Crystal	Symmetry	Case	Functional	Remark	Result
am-InGaZnO4	-	O atom (bonded to 3 Ga; 2.65 Å from the defect) at interstitial H (charge -1; as H on metal; nearest metals In at 1.9 Å, In at 2.2 Å, Ga at 2.6 Å, Ga at 2.6 Å and Zn at 2.8 Å)	r2SCAN	not checked against measurements; a learned potential made the glass; usually not the lowest form at this charge; without the cell's charged background, about 0.2 eV higher per unit of positive charge; with the core hole its sign may differ	initial-state chemical shift of the O 1s binding energy from its mean in the defect-free film 0.55 eV; O 1s binding energy shift in the initial-state approximation, relative to the same atom without the defect 0.09 eV
beta-Si3N4 (0001) (clean surface)	-	N atom (bonded to 3 H, and to Si of the surface; donating 2 H bonds to N) of intact adsorbed NH3, θ = 0.67 nm⁻²	r2SCAN on r2SCAN+rVV10 geometries	the surface is metastable, as it has a lower form	Bader atomic charge q(N) in the electronic ground state -1.55 e; Bader charge on core-ionised N, counting the hole's positive charge -1.44 e; gain in QTAIM electron population of the adsorbate due to the core hole (exaggerates the charge transfer) 0.28
amorphous In-Ga-Zn oxide (In:Ga:Zn = 2:1:1)	-	Ga atom (with a share of the trapped electrons; neighbours O at 1.82, 1.83 and 1.91 Å; nearest metal Ga at 2.48 Å; 3.33 Å from the defect) at an O vacancy holding one H (charge -1; as H on metal; the missing O was bonded to 1 In, 1 Ga and 1 Zn; nearest metals Zn at 1.9 Å, In at 2.2 Å, Ga at 2.4 Å, Ga at 3.0 Å and Ga at 3.4 Å)	HSE06 ΔSCF on r2SCAN geometries	not checked against measurements; a learned potential made the glass; metals trap two of the electrons, and in HSE06 such forms are almost never as stable as charge +1; includes a lasting rearrangement of the glass; without the cell's charged background, about 0.2 eV higher per unit of positive charge	Ga 2p binding energy relative to the average for gallium in the defect-free film -0.64 eV
monoclinic HfO2, space group P21/c, with Y on 6.25% and Ta on 6.25% of cation sites	-	0% biaxial strain relative to the polar phase's (001) plane, lowest-energy orientation for this phase, one Hf28Y2Ta2O64 SQS cell	PBEsol	not checked against measurements	average low-frequency dielectric constant at constant strain 18.8; static κ normal to the film at fixed strain, long axis out-of-plane, 2-fold axis in-plane 15.6; tr(ε∞)/3 5.01; lowest principal static dielectric constant at constant strain 15.3; median principal value of the static relative permittivity tensor, constant strain 20.1; largest principal static εr at constant strain 21.0
the reaction SiCl3* → SiCl2* + Cl* on Si-terminated MnP-type RhSi(011) (axes b < a < c)	-	-	r2SCAN+rVV10//rev-vdW-DF2	not checked against measurements	ΔrE for separately adsorbed species -0.69 eV
OH-functionalized amorphous SiO2 at 4.1 OH/nm²	-	etch step (*O)Si(OH)3 + H2O(g) → *OH + Si(OH)4(g) (H2O breaking the last Si-O back bond, with a neighbouring group of the surface as the proton's relay; once the site has reacted with 2 H2O), reacting Si initially has O nearest neighbors at 1.62, 1.63, 1.63 and 1.63 Å and loses its bond to the one at 1.63 Å, 1.45 nm² cell	transition-state theory on HSE06-D3(BJ)//r2SCAN+rVV10 with a CCSD(T) cluster correction	r2SCAN+rVV10 missed its lab check on barriers; one patch of a glass that a learned potential made; one site of one small amorphous model; the surface is metastable, as it has a lower form	log10 reaction rate (s⁻¹ per free site, from gas, 1 Torr, 25 °C) -19.4; log10 reaction rate (s⁻¹ per free site, from gas, 1 Torr, 250 °C) -10.9; log10 reaction rate (s⁻¹ per free site, from gas, 1 Torr, 600 °C) -6.4; log10 of the rate constant in s⁻¹ for reaction from the adsorbed state at 25 °C -19.1; log10 of the rate constant in s⁻¹ for reaction from the adsorbed state at 250 °C -6.2; log10 of the rate constant in s⁻¹ for reaction from the adsorbed state at 600 °C 0.5
monoclinic hafnium oxide	-	interstitial Cu atom (Cu_i), in the q = +3 charge state	r2SCAN	such values missed their lab check	initial-state ΔEB(O 1s) w.r.t. perfect crystal (avg. of 2 atoms at r = 1.8 Å from defect center, lower-valued of 2 site types at this r) 1.98 eV; initial-state ΔEB(O 1s) w.r.t. perfect crystal (avg. of 2 atoms at r = 1.8 Å from defect center, higher-valued of 2 site types at this r) 2.06 eV; initial-state contribution to the O 1s XPS binding-energy shift from the pristine crystal, averaged over 2 atoms 2.6 Å from the defect centre 0.69 eV; initial-state contribution to the O 1s XPS binding-energy shift from the pristine crystal, averaged over 2 atoms 3.1 Å from the defect centre 0.67 eV; O 1s initial-state CLS (binding-energy scale, perfect-crystal reference) of one atom at a distance of 3.4 Å from the defect centre 0.58 eV; initial-state contribution to the O 1s XPS binding-energy shift from the pristine crystal, averaged over 2 atoms 4.1 Å from the defect centre 0.79 eV
isolated system of one neutral technetium atom and one neutral tin atom	-	lowest-energy electronic solution found, head-on encounter, energy as ECM	scalar-relativistic CCSD(T)	not checked against measurements; less sure, as one determinant describes the pair poorly	internuclear separation at closest approach for E = 1 eV 2.008 Å; internuclear separation at closest approach for E = 3 eV 1.914 Å
clean (0001) facet of Ru	-	reaction TiBr4 → TiBr3* + Br*, 1.01 nm² periodic slab, gas held at 10 Pa	transition-state theory on rev-vdW-DF2//r2SCAN+rVV10	this method missed its lab check on sticking probabilities; a higher saddle may lie on the way; other bonds change too	lg(k_rev/s⁻¹), T = 250 °C 10.0
rhodium (111) surface with adsorbed CH3O	-	surface cell area 1.01 nm²	r2SCAN+rVV10//rev-vdW-DF2	the slab's lower magnetic state isn't used	average formation energy ΔE_form per adsorbed species at 7.9 adsorbates/nm², with gaseous CH4, H2O and H2 as references 1.02 eV; average formation energy ΔE_form per adsorbed species at 8.9 adsorbates/nm², with gaseous CH4, H2O and H2 as references 1.16 eV; average formation energy ΔE_form per adsorbed species at 9.9 adsorbates/nm², with gaseous CH4, H2O and H2 as references 1.33 eV
β-Ga2O3	C2/m	S on O's site, in its lowest form at each charge	r2SCAN	not checked against measurements	Ω_rel at q = 0 11.3 Å3; rate of change of formation energy with (001) in-plane biaxial tensile strain at charge 0 -117 meV/%; dE_f/dε (uniaxial stress ∥ [100], tensile ε > 0, q = 0) -6 meV/%
Si vacancy near the interface of SiO2 on the polar faces of 4H-SiC (model 4)	-	3.8 Å into the 4H-SiC from interface 2, the C face, (000-1), of 4H-SiC against SiO2, at a site bonded to 4 C, Fermi level at the VBM of 4H-SiC, against Si	HSE06	one site in one model; the defect moves or rebonds away from this site; not checked against measurements	defect formation energy E_f for q = +2 4.16 eV; defect formation energy E_f for q = +1 5.43 eV; defect formation energy E_f for q = 0 7.43 eV
reaction Ir(EtCp)(cod)* → Ir(cyclo[CCH2CH2CHCHCH2CH2CH])(EtCp)* + H* on Ir(111) precovered with 5.6 NH per nm²	-	1.61 nm² cell, cod: 1,5-cyclooctadiene	RPBE//rev-vdW-DF2	the layer has a lower arrangement that the search missed; the layer rearranges into a higher form than its reference, and a lower one may exist; the search may have missed a lower arrangement of the layer; it binds differently on the clean surface	ΔEa,app (covered − clean), with gas-phase reference states 1.13 eV
wurtzite GaN with Y on 8.33% of the cation sites	-	(0001) film at +2% biaxial strain, one quasi-random Ga44Y4N48 cell	r2SCAN+rVV10	not checked against measurements	cell length a 3.296 Å; c lattice parameter 5.143 Å
aqueous cleavage of the Si-O bond of Si(OSi(OH)3)(OH)2-OSi(OH)3 (a cluster model of SiO2) by acid hydrolysis with H3O⁺	-	1 M etchant, 3 more waters treated explicitly, associative channel	r2SCAN-D4/SMD//B3LYP-D4	this method missed its lab check; probably too high, as the hydronium must stay beside the bond	Δ‡G at 25 °C (greatest increase from the reactants or any preceding local minimum) 75.3 kJ mol⁻¹; log10 of the reaction rate per bond in 1/s from the Eyring equation at 25 °C with 1 M etchant -0.4
Y5Pt3	P63/mcm	r2SCAN structure	PBEsol + Boltzmann transport with a constant mean free path	the same calculation in r2SCAN missed its lab check; the mean Hall coefficient's sign depends on the scattering that is assumed; so anisotropic that a polycrystal's value can lie far from the mean	initial slope dρ_H/dB of the ordinary Hall resistivity for B ∥ a at 295 K (negative if electron-like) 0.314 ×10⁻¹⁰ m³/C; low-field ordinary Hall coeff. (295 K, B ∥ c, n-type negative) -1.57 ×10⁻¹⁰ m³/C; orientationally averaged weak-field ordinary Hall coefficient at 295 K -0.313 ×10⁻¹⁰ m³/C